Calculated properties

* ZnGaPS [#160]: HSE06 with spin-orbit coupling where it matters, over all directions electron effective mass m* 0.36 m_0
* Zr2OS3 [P21/m]: HSE06 with spin-orbit coupling where it matters, over all directions electron effective mass m* 0.92 m_0
* Ga9As8N [#1]: HSE06 with spin-orbit coupling where it matters, over all directions electron effective mass m* 0.08 m_0
* InGePS [#186]: HSE06 with spin-orbit coupling where it matters, over all directions electron effective mass m* 0.42 m_0
* MoSeS [P-3m1]: HSE06 with spin-orbit coupling where it matters, over all directions electron effective mass m* 0.65 m_0
* BaMgCdAs2 [P4/nmm], carriers: both: HSE06 with spin-orbit coupling where it matters, over all directions electron effective mass m* 0.33 m_0
* AlSi2C2N [#156]: HSE06 with spin-orbit coupling where it matters, over all directions electron effective mass m* 0.35 m_0
* Ge4Te3Se [P2/c]: HSE06 with spin-orbit coupling where it matters, over all directions electron effective mass m* 0.13 m_0
* CsAgTe [#194], carriers: both: HSE06 with spin-orbit coupling where it matters electron effective mass m* 0.14 m_0
* ZnBPO [#160]: HSE06 with spin-orbit coupling where it matters, over all directions electron effective mass m* 0.29 m_0
* Mg3As2 [#43], carriers: both: HSE06 with spin-orbit coupling where it matters, over all directions electron effective mass m* 0.41 m_0
* Ag2CdSiS4 [#121]: r2SCAN, without spin-orbit coupling, over all directions electron effective mass m* 0.23 m_0
* Zn2Si15P2S [#115]: HSE06 with spin-orbit coupling where it matters, over all directions electron effective mass m* 0.33 m_0
* Al(SeO4)F [#15]: r²SCAN electron effective mass m* 0.58 m_0
* PbSnS2 [#26]: r2SCAN+rVV10 electron effective mass m* 0.24 m_0
* MgZn2NF3 [#123]: r2SCAN, without spin-orbit coupling, over all directions electron effective mass m* 0.32 m_0
* YIn11N12 [#36]: HSE06 with spin-orbit coupling where it matters, over all directions electron effective mass m* 0.12 m_0
* NaLiCa4Sb2O2 [P4/mmm]: HSE06 with spin-orbit coupling where it matters, over all directions electron effective mass m* 0.21 m_0
* Zn4In2As3I5 [Pmm2]: r2SCAN, without spin-orbit coupling electron effective mass m* 0.15 m_0
* AgZn2AlSe4 [#121]: HSE06 with spin-orbit coupling where it matters, over all directions electron effective mass m* 0.16 m_0
* Ca3Al2Ge3O12 [#5]: r2SCAN, without spin-orbit coupling, over all directions electron effective mass m* 0.43 m_0
* CsInTe2 [#119], carriers: both: HSE06 with spin-orbit coupling where it matters, over all directions electron effective mass m* 0.19 m_0
* TaRuP [#216]: r2SCAN, without spin-orbit coupling, over all directions electron effective mass m* 0.31 m_0
* GeS [P21/m], carriers: electrons: HSE06 with spin-orbit coupling where it matters, over all directions electron effective mass m* 0.18 m_0
* Ba2ZnP2 [#72], carriers: both: HSE06 with spin-orbit coupling where it matters electron effective mass m* 0.51 m_0
* BaY4Si3O13 [P63]: r2SCAN, without spin-orbit coupling, over all directions electron effective mass m* 1.92 m_0
* CaTe [#194]: HSE06 with spin-orbit coupling where it matters, over all directions electron effective mass m* 0.44 m_0
* K2HgSiO4 [I-4]: HSE06 with spin-orbit coupling where it matters electron effective mass m* 0.55 m_0
* HgS [#62]: HSE06 with spin-orbit coupling where it matters, over all directions electron effective mass m* 0.38 m_0; vs experimental value: HgS (sphalerite, F-43m): electron mass 0.045 m_e
* HgTe [#62], carriers: electrons: HSE06 with spin-orbit coupling where it matters, over all directions electron effective mass m* 0.23 m_0; vs experimental value: HgTe (phase not stated): electron mass 0.03 m_e (bulk, approximate value)
* RbNaNb2Se4 [#160]: HSE06 with spin-orbit coupling where it matters, over all directions electron effective mass m* 0.84 m_0
* Mg4Se3S [#160]: HSE06 with spin-orbit coupling where it matters, over all directions electron effective mass m* 0.47 m_0